Computed values

[PBEsol+DMFT] RuN3O3Cl (P63mc): largest long-lived d-shell local moment in the paramagnetic state = 0.000 μ_B, largest instantaneous d-shell magnetic moment = 1.610 μ_B
[N12] Y3CoAl3Si2 (P-62m), +1.5% shear strain between [0001] and [1-100]: density of states N(E) averaged over approximately E_F ± 0.2 eV = 0.284 states/eV per atom, strain energy = 1.536 meV/atom, shear stress component = 1.818 GPa
[r2SCAN] Ca4Au3Sb (I4/mmm): lowest ω_opt(Γ) (< 0 if imaginary) = 32.49 1/cm
[r2SCAN] TaMo3 (Immm), +2% uniaxial strain along [001]: maximum first-shell bond length around tantalum = 2.823 angstrom, mean ε_trans = -0.619 %